Simulation summary

rev-vdW-DF2 gives H in a subsurface interstitial site below the mixed Si–Ti terminated (131) face of C54-phase TiSi$_{2}$ (axes a < b < c, the most weakly bound atom of an adsorbed layer of 9.5 H atoms/nm² (7 per cell), with the others left on the surface, most stable site 2.15 to 4.3 Å deep) a height of H relative to the top atomic plane of the clean surface of -3.57 angstrom, a nearest H–Si separation of 1.80 angstrom, a nearest H–Ti separation of 1.83 angstrom, a d(H–H) to the nearest other atom of the adlayer of 4.85 angstrom and a Bader effective charge of H of -0.58 e. rev-vdW-DF2 gives H in place of one Mo atom 2.3 Å below the Mo/Si-terminated tetragonal MoSi2(110) surface (H sits at the side of the vacancy, whose formation is included) a height of H relative to the top atomic plane of the clean surface of -1.38 angstrom, a H off-centering distance of 1.42 angstrom, a nearest H–Mo separation of 1.75 angstrom, a nearest H–Si separation of 1.89 angstrom, a Bader effective charge of H of -0.33 e and a Δr$_{max}$ (host atoms) of 0.17 angstrom.